| formula | symmetry | case | method | remark | result |
|---|---|---|---|---|---|
| MgTiRhPt | P-42m | - | DFT-PBEsol | doubtful | near-Fermi-level density of states (DOS, window half-width ≈ 0.4 eV) 0.679 states/eV per atom |
| tetragonal CuIn | I4/m | neutral indium vacancy, 24-atom supercell | DFT-PBEsol | - | near-Fermi-level density of states (DOS, window half-width ≈ 0.4 eV) 0.390 states/eV per atom |
| tetragonal PtNi3Al4 | I4/mmm | neutral aluminum vacancy (next to 6 Al, 6 Ni and 2 Pt), 32-atom supercell | DFT-PBEsol | - | near-Fermi-level density of states (DOS, window half-width ≈ 0.4 eV) 0.459 states/eV per atom |
| rhombohedral Sc4Ag2ZnGa | R-3m | scandium-site tantalum (next to 4 Ag, 3 Ga and 1 Zn), sublattice concentration 1/16 | r²SCAN+SOC | - | near-Fermi-level density of states (DOS, window half-width ≈ 0.4 eV) 0.770 states/eV per atom |
| monoclinic In6GaTe4Se3 | Cm | neutral selenium on the tellurium site (site 2 of 4), 42-atom supercell | DFT (r2SCAN) | - | near-Fermi-level density of states (DOS, window half-width ≈ 0.4 eV) 0.366 states/eV per atom |
| δ-Pd2Al3 | P-3m1 | - | MS1 | - | near-Fermi-level density of states (DOS, window half-width ≈ 0.4 eV) 0.235 states/eV per atom |
| tetragonal Zr2VPdN | P4/mmm | - | hybrid DFT (HSE06) | doubtful: the cells may be in different spin or electronic states, so their differences needn't come from the stated change | near-Fermi-level density of states (DOS, window half-width ≈ 0.4 eV) 0.577 states/eV per atom |
| Mg7Pt2Au2 | Imm2 | Li substituting for Mg (next to 1 Au, 8 Mg and 3 Pt), 2.86% Li | HSE12 | - | near-Fermi-level density of states (DOS, window half-width ≈ 0.4 eV) 0.276 states/eV per atom |
| Ca2Co3O5 | Cmmm | - | DFT (r2SCAN) | - | near-Fermi-level density of states (DOS, window half-width ≈ 0.4 eV) 0.377 states/eV per atom; spin polarisation of the electronic states near the Fermi level -65.22 %; highest spin moment of any atom 2.373 Bohr magnetons |
| C15 TiCo2 | Fd-3m | Be substituting for Co, 25% Be | DFT (LDA) | - | near-Fermi-level density of states (DOS, window half-width ≈ 0.4 eV) 0.988 states/eV per atom |
| B2 TiRu | - | titanium-site sodium, 6.25% Na doping | DFT (r2SCAN) | - | near-Fermi-level density of states (DOS, window half-width ≈ 0.4 eV) 0.289 states/eV per atom |
| tetragonal MgLa2Sn9 | P4/mmm | neutral lanthanum vacancy, 24-atom supercell | DFT-PBEsol | - | near-Fermi-level density of states (DOS, window half-width ≈ 0.4 eV) 0.517 states/eV per atom |
| monoclinic Sr2ScRuO6 | C2/m | neutral oxygen vacancy (5-fold site), 30-atom supercell | DFT-PBEsol | not the ground state | near-Fermi-level density of states (DOS, window half-width ≈ 0.4 eV) 0.260 states/eV per atom; spin polarisation of the electronic states near the Fermi level -41.53 %; net spin magnetisation per cell 8.999 Bohr magnetons; highest spin moment of any atom 1.831 Bohr magnetons |
| IrPd3As8 | R-3 | Si substituting for As (next to 1 As and 3 Pd), 1 in 16 | hybrid DFT (HSE06) | - | near-Fermi-level density of states (DOS, window half-width ≈ 0.4 eV) 0.277 states/eV per atom |
| orthorhombic CaCu2GaGe | Imm2 | neutral copper on the germanium site, 25-atom supercell | MS-PBEl | - | near-Fermi-level density of states (DOS, window half-width ≈ 0.4 eV) 0.405 states/eV per atom |
| monoclinic ScHfTe4 | P2/m | hafnium-site titanium, sublattice concentration 1/4 | rVV10 | - | near-Fermi-level density of states (DOS, window half-width ≈ 0.4 eV) 0.421 states/eV per atom |
| hexagonal Zr2V3Pt | P63/mmc | - | DFT-PBEsol | - | near-Fermi-level density of states (DOS, window half-width ≈ 0.4 eV) 1.010 states/eV per atom |
| orthorhombic Zr2MoSi6 | C222 | neutral silicon vacancy (next to 3 Mo, 5 Si and 2 Zr), 36-atom supercell | DFT (LDA) | - | near-Fermi-level density of states (DOS, window half-width ≈ 0.4 eV) 0.373 states/eV per atom |
| Zr3Pt4Si4 | C2/m | Bi substituting for Si (next to 6 Pt and 3 Zr), 1 in 12 | r²SCAN+SOC | - | near-Fermi-level density of states (DOS, window half-width ≈ 0.4 eV) 0.357 states/eV per atom |
| ε-FeSi-type NiSi | - | silicon-site ruthenium, sublattice concentration 1/16 | DFT (LDA) | - | near-Fermi-level density of states (DOS, window half-width ≈ 0.4 eV) 0.371 states/eV per atom |
| FeAl2B2 | P4/mbm | - | HSEsol | - | near-Fermi-level density of states (DOS, window half-width ≈ 0.4 eV) 0.240 states/eV per atom; spin polarisation of the electronic states near the Fermi level -43.07 %; highest spin moment of any atom 1.399 Bohr magnetons |
| kotulskite (PdTe) | P63/mmc | palladium-site lithium, sublattice concentration 1/16 | DFT-PBEsol | - | near-Fermi-level density of states (DOS, window half-width ≈ 0.4 eV) 0.497 states/eV per atom |
| MgCuMn3O8 | C2/m | Sb substituting for Mn (site 1 of 2), 1 in 6 | DFT-PBEsol | - | near-Fermi-level density of states (DOS, window half-width ≈ 0.4 eV) 0.273 states/eV per atom; spin polarisation of the electronic states near the Fermi level 29.08 %; net spin magnetisation per cell 13.27 Bohr magnetons; highest spin moment of any atom 3.298 Bohr magnetons |
| orthorhombic Pd5Ag3 | Cmmm | - | DFT-PBEsol | - | near-Fermi-level density of states (DOS, window half-width ≈ 0.4 eV) 0.882 states/eV per atom; Voigt–Reuss–Hill shear modulus 51.70 GPa; VRH-averaged elastic modulus E 140.7 GPa; Hill-averaged Poisson ratio 0.361; longitudinal wave speed c_L in a polycrystal 4.515 km/s; S-wave velocity of the polycrystalline material 2.107 km/s |